Calculations on a pair made of the C interstitial and the F interstitial in Si (charge 0, spin 1/2, about Cs symmetry, nucleus: Si with 1 F at 1.66 Å, 1 C at 1.79 Å and 2 Si at 2.31 Å, 1.79 Å from the atom with the most spin) with PBEsol on HSE06 geometries (remark: sensitive to the k-mesh) yield an integrated spin magnetization in the atom's Voronoi volume of 0.011 electrons.